First-principles data

Task: estimate the r2SCAN meta-GGA result for a neutral P vacancy defect (next to 2 Ga and 2 In) in In6Ga2P3As5 (P1, triclinic) (32-site supercell).
Answer: average outward displacement of the defect's nearest neighbors -0.140 Å and maximum change in position of a host atom 0.696 Å

Task: estimate the r2SCAN meta-GGA result for a neutral Ge vacancy defect (8-fold site) in CaZn4Ge3 (P4/mmm, tetragonal) (32-site supercell).
Answer: average outward displacement of the defect's nearest neighbors -0.273 Å and maximum change in position of a host atom 0.274 Å

Task: estimate the r2SCAN meta-GGA result for a neutral Ni-on-Ga antisite (4-fold site) in La2Ni4InGa3 (P-4m2) (30-atom cell).
Answer: average outward displacement of the defect's nearest neighbors 0.002 Å and maximum change in position of a host atom 0.146 Å

Q: What does r2SCAN meta-GGA give for a neutral Ca vacancy defect in CaYNi2As2 (P-3m1, trigonal) (24-site supercell)?
A: The average outward displacement of the defect's nearest neighbors is -0.011 Å and the maximum change in position of a host atom is 0.031 Å.

Task: estimate the r2SCAN meta-GGA result for neutral antisite Mn on the Ni sublattice (next to 4 Fe and 8 Ni) in MnFe2PtNi12 (I4/mmm, tetragonal) (32-site supercell).
Answer: average outward displacement of the defect's nearest neighbors 0.033 Å and maximum change in position of a host atom 0.073 Å

Q: What does r2SCAN meta-GGA give for a neutral Zn vacancy defect (11-fold site) in SrAu4Zn6 (P-6m2, hexagonal) (33-site supercell)?
A: The average outward displacement of the defect's nearest neighbors is -0.021 Å and the maximum change in position of a host atom is 0.119 Å.

Q: What does rVV10 give for a neutral Mo vacancy defect (site 2 of 3) in Mo3VS6Se2 (P3m1, trigonal) (36-site supercell)?
A: The average outward displacement of the defect's nearest neighbors is 0.001 Å and the maximum change in position of a host atom is 0.162 Å.

Task: estimate the r2SCAN meta-GGA result for a neutral Al vacancy defect (13-fold site) in Ti6Ru7Al16 (Fm-3m, cubic) (29-site supercell).
Answer: average outward displacement of the defect's nearest neighbors -0.149 Å and maximum change in position of a host atom 0.793 Å

Q: What does r2SCAN meta-GGA give for a neutral Pb vacancy defect (site 1 of 4) in Pb7SeTe6 (P-1, triclinic) (28-site supercell)?
A: The average outward displacement of the defect's nearest neighbors is -0.006 Å and the maximum change in position of a host atom is 0.213 Å.

Task: estimate the r2SCAN meta-GGA result for a neutral Na-on-In antisite (site 2 of 2) in Na2In2GeSe6 (Cc) (44-atom cell).
Answer: average outward displacement of the defect's nearest neighbors 0.150 Å and maximum change in position of a host atom 0.735 Å

Q: What does r2SCAN meta-GGA give for a neutral Nb vacancy defect (site 2 of 3) in Zr3Nb3C2N4 (P4mm, tetragonal) (48-site supercell)?
A: The average outward displacement of the defect's nearest neighbors is -0.005 Å and the maximum change in position of a host atom is 0.116 Å.

Task: estimate the r2SCAN+D3(BJ) result for neutral antisite S on the Mo sublattice in WMo2S6 (Cm, monoclinic) (36-site supercell).
Answer: average outward displacement of the defect's nearest neighbors 0.055 Å and maximum change in position of a host atom 0.086 Å

Task: estimate the r2SCAN meta-GGA result for a neutral Ga vacancy defect (8-fold site) in Ru3PtGa4 (R-3m, rhombohedral) (32-site supercell).
Answer: average outward displacement of the defect's nearest neighbors 0.011 Å and maximum change in position of a host atom 0.074 Å

Task: estimate the r2SCAN meta-GGA result for a neutral La vacancy (site 1 of 2) in SrLa2HfO6 (R3) (40-atom cell).
Answer: average outward displacement of the defect's nearest neighbors 0.428 Å and maximum change in position of a host atom 0.479 Å

Q: What does r2SCAN meta-GGA give for a neutral Nb vacancy (next to 4 Nb and 4 W) in Nb5W (Cmmm) (24-atom cell)?
A: The average outward displacement of the defect's nearest neighbors is -0.082 Å and the maximum change in position of a host atom is 0.141 Å.

Task: estimate the r2SCAN meta-GGA result for a neutral K vacancy (next to 4 Bi, 3 K, 3 Na and 1 Rb) in RbK3Na2Bi2 (P3m1) (32-atom cell).
Answer: average outward displacement of the defect's nearest neighbors -0.147 Å and maximum change in position of a host atom 0.511 Å

Q: What does r2SCAN meta-GGA give for neutral antisite Zn on the Se sublattice in Cu2ZnAlSe4 (I-42m, tetragonal) (32-site supercell)?
A: The average outward displacement of the defect's nearest neighbors is 0.306 Å and the maximum change in position of a host atom is 0.534 Å.

Q: What does r2SCAN meta-GGA give for a neutral Sb vacancy defect (next to 2 Au and 8 Ti) in Ti10AuSb5 (C2, monoclinic) (32-site supercell)?
A: The average outward displacement of the defect's nearest neighbors is -0.101 Å and the maximum change in position of a host atom is 0.129 Å.

Task: estimate the r2SCAN meta-GGA result for a neutral La vacancy defect in LaSc2Ga2 (I4/mmm, tetragonal) (25-site supercell).
Answer: average outward displacement of the defect's nearest neighbors 0.026 Å and maximum change in position of a host atom 0.070 Å

Task: estimate the r2SCAN meta-GGA result for a neutral Mg vacancy defect in MgRh2NiC (P4/mmm, tetragonal) (30-site supercell).
Answer: average outward displacement of the defect's nearest neighbors -0.002 Å and maximum change in position of a host atom 0.027 Å

Task: estimate the r2SCAN meta-GGA result for a neutral Si vacancy defect (site 1 of 2) in SnGe11Si2 (Cm, monoclinic) (42-site supercell).
Answer: average outward displacement of the defect's nearest neighbors -0.210 Å and maximum change in position of a host atom 0.498 Å

Task: estimate the r2SCAN meta-GGA result for a neutral Au-on-In antisite in Au5Ag4In2 (Pbam) (44-atom cell).
Answer: average outward displacement of the defect's nearest neighbors -0.018 Å and maximum change in position of a host atom 0.086 Å

Q: What does r2SCAN meta-GGA give for a neutral Mg vacancy defect in MgScNO (P4/mmm, tetragonal) (32-site supercell)?
A: The average outward displacement of the defect's nearest neighbors is 0.141 Å and the maximum change in position of a host atom is 0.167 Å.

Q: What does r2SCAN meta-GGA give for a neutral Sr vacancy (next to 5 Ga and 3 Pd) in Sr3PdGa3 (P-1) (28-atom cell)?
A: The average outward displacement of the defect's nearest neighbors is -0.099 Å and the maximum change in position of a host atom is 1.028 Å.

Task: estimate the r2SCAN meta-GGA result for a neutral Na vacancy defect in NaZnP (P63/mmc, hexagonal) (24-site supercell).
Answer: average outward displacement of the defect's nearest neighbors -0.023 Å and maximum change in position of a host atom 0.094 Å

Q: What does r2SCAN meta-GGA give for a neutral O vacancy (3-fold site) in Zr3TiO8 (I-42m) (24-atom cell)?
A: The average outward displacement of the defect's nearest neighbors is -0.022 Å and the maximum change in position of a host atom is 0.200 Å.

Q: What does HSE06 hybrid DFT give for a neutral Sn-on-Cd antisite in CdSnO3 (R3c) (40-atom cell)?
A: The average outward displacement of the defect's nearest neighbors is 0.125 Å and the maximum change in position of a host atom is 0.143 Å.

Task: estimate the r2SCAN+D3(BJ) result for neutral antisite I on the Te sublattice (site 3 of 7) in As5Te7I (P1, triclinic) (26-site supercell).
Answer: average outward displacement of the defect's nearest neighbors 0.217 Å and maximum change in position of a host atom 0.728 Å

Task: estimate the r2SCAN meta-GGA result for a neutral Ag vacancy defect (site 1 of 3) in Sc6Ag5Bi (Immm, orthorhombic) (24-site supercell).
Answer: average outward displacement of the defect's nearest neighbors -0.028 Å and maximum change in position of a host atom 0.065 Å

Task: estimate the DFT (PBEsol) result for a neutral Pt vacancy (12-fold site) in CrPt5As (P4/mmm) (28-atom cell).
Answer: average outward displacement of the defect's nearest neighbors -0.066 Å and maximum change in position of a host atom 0.095 Å

Task: estimate the DFT (PBEsol) result for a neutral O vacancy defect (4-fold site) in Cs2UO4 (Cmmm, orthorhombic) (28-site supercell).
Answer: average outward displacement of the defect's nearest neighbors 0.185 Å and maximum change in position of a host atom 0.294 Å

Q: What does HSE06 hybrid DFT give for a neutral O vacancy defect (site 3 of 3) in BiGaO3 (Pmc21, orthorhombic) (30-site supercell)?
A: The average outward displacement of the defect's nearest neighbors is -0.092 Å and the maximum change in position of a host atom is 0.374 Å.